When gaseous Sn(tBu)(NMe2)3 (name: (tert-butyl)tris(dimethylamido)tin) is calculated with G0W0@ωB97X-D3(BJ)//ωB97X-D3(BJ) (remark: not checked against measurements), the binding energy of occupied level 20 (counted from the highest, with levels of like energy grouped) is 25.3 eV and the binding energy of occupied level 21 (counted from the highest, with levels of like energy grouped) is 27.0 eV.